Simulation summary

Calculations on an O atom (bonded to 2 In and 1 Zn; to 3 In and 1 Zn without the defect; 3.39 Å from the defect) at an O vacancy (charge 0; the missing O was bonded to 3 In and 1 Zn; nearest metals Zn at 1.8 Å, In at 2.0 Å, In at 2.5 Å, In at 2.7 Å and Zn at 2.8 Å) in amorphous indium-zinc oxide (1:1 In:Zn) with DFT-r2SCAN (remark: not checked against measurements; a learned potential made the glass; with the core hole its sign may differ) yield an initial-state chemical shift of the O 1s binding energy from its mean in the defect-free film of -0.49 eV and an initial-state O 1s core-level binding energy shift relative to the same atom in the defect-free structure of -0.38 eV.
Calculations on an O atom (bonded to 3 Ga; 3.32 Å from the defect) at an O vacancy holding one H (charge -1; as H on metal; the missing O was bonded to 3 Ga; nearest metals Ga at 1.5 Å, Ga at 1.7 Å, Ga at 2.2 Å, Ga at 2.9 Å and Ga at 3.4 Å) in amorphous Ga2O3 with DFT-r2SCAN (remark: not checked against measurements; a learned potential made the glass; metals trap two of the electrons, and in HSE06 such forms are almost never as stable as charge +1; includes a lasting rearrangement of the glass; without the cell's charged background, about 0.2 eV higher per unit of positive charge; with the core hole its sign may differ) yield an initial-state chemical shift of the O 1s binding energy from its mean in the defect-free film of 0.27 eV and an initial-state O 1s core-level binding energy shift relative to the same atom in the defect-free structure of -0.48 eV.
Calculations on an O atom (bonded to 2 Ga and 1 Zn; 3.44 Å from the defect) at interstitial H (charge +1; as a hydroxyl; nearest metals Zn at 2.5 Å, In at 2.7 Å, Zn at 2.8 Å, Ga at 3.0 Å and Zn at 3.0 Å) in amorphous oxide with a metal composition of In:Ga:Zn = 1:3:2 with DFT-r2SCAN (remark: not checked against measurements; a learned potential made the glass; without the cell's charged background, about 0.2 eV higher per unit of positive charge; with the core hole its sign may differ) yield an initial-state chemical shift of the O 1s binding energy from its mean in the defect-free film of 0.15 eV and an initial-state O 1s core-level binding energy shift relative to the same atom in the defect-free structure of -0.01 eV.
Calculations on an O atom (bonded to 1 In and 3 Zn; 3.43 Å from the defect) at an O vacancy (charge 0; the missing O was bonded to 1 In, 1 Ga and 2 Zn; nearest metals Ga at 1.7 Å, In at 1.8 Å, Zn at 1.9 Å, Zn at 2.8 Å and Zn at 2.9 Å) in amorphous oxide with a metal composition of In:Ga:Zn = 5:1:6 with DFT-r2SCAN (remark: not checked against measurements; a learned potential made the glass; with the core hole its sign may differ) yield an initial-state chemical shift of the O 1s binding energy from its mean in the defect-free film of -0.34 eV and an initial-state O 1s core-level binding energy shift relative to the same atom in the defect-free structure of -0.18 eV.
With DFT-r2SCAN, we obtain for an O atom (bonded to 2 In and 1 Ga; 3.01 Å from the defect) at an O vacancy holding two H (charge 0; as two H on metals; the missing O was bonded to 2 In, 1 Ga and 1 Zn; nearest metals Ga at 1.8 Å, In at 2.2 Å, In at 2.3 Å, Zn at 2.3 Å and In at 3.6 Å) in amorphous phase of InGaZnO4 (270 K/ps quench) (remark: not checked against measurements; a learned potential made the glass; with the core hole its sign may differ) an initial-state chemical shift of the O 1s binding energy from its mean in the defect-free film of -0.27 eV and an initial-state O 1s core-level binding energy shift relative to the same atom in the defect-free structure of 0.00 eV.
With DFT-r2SCAN, we obtain for an O atom (bonded to 2 In, 1 Ga and 1 Zn; 3.56 Å from the defect) at interstitial H (charge -1; as a hydroxyl; nearest metals Ga at 2.3 Å, In at 2.4 Å, Ga at 2.6 Å, Zn at 2.6 Å and In at 2.6 Å) in amorphous oxide with a metal composition of In:Ga:Zn = 1:2:1 (remark: not checked against measurements; a learned potential made the glass; metals trap two of the electrons, and in HSE06 such forms are almost never as stable as charge +1; includes a lasting rearrangement of the glass; without the cell's charged background, about 0.2 eV higher per unit of positive charge; with the core hole its sign may differ) an initial-state chemical shift of the O 1s binding energy from its mean in the defect-free film of 0.32 eV and an initial-state O 1s core-level binding energy shift relative to the same atom in the defect-free structure of 0.33 eV.
With DFT-r2SCAN, we obtain for an O atom (bonded to 4 In; 2.94 Å from the defect) at an O vacancy holding two H (charge +2; as one H on metal and a hydroxyl; the missing O was bonded to 4 In; nearest metals In at 2.1 Å, In at 2.2 Å, In at 2.3 Å, In at 2.6 Å and In at 3.6 Å) in amorphous indium-gallium oxide (2:1 In:Ga) (remark: not checked against measurements; a learned potential made the glass; without the cell's charged background, about 0.2 eV higher per unit of positive charge; with the core hole its sign may differ) an initial-state chemical shift of the O 1s binding energy from its mean in the defect-free film of -0.10 eV and an initial-state O 1s core-level binding energy shift relative to the same atom in the defect-free structure of 0.11 eV.
With DFT-r2SCAN, we obtain for an O atom (bonded to 3 In and 1 Zn; 3.16 Å from the defect) at an O vacancy holding one H (charge +1; as H on metal; the missing O was bonded to 1 In and 2 Ga; nearest metals Ga at 1.8 Å, In at 2.0 Å, Ga at 2.7 Å, Zn at 3.2 Å and In at 3.3 Å) in amorphous oxide with a metal composition of In:Ga:Zn = 2:1:1 (remark: not checked against measurements; a learned potential made the glass; without the cell's charged background, about 0.2 eV higher per unit of positive charge; with the core hole its sign may differ) an initial-state chemical shift of the O 1s binding energy from its mean in the defect-free film of 0.12 eV and an initial-state O 1s core-level binding energy shift relative to the same atom in the defect-free structure of -0.02 eV.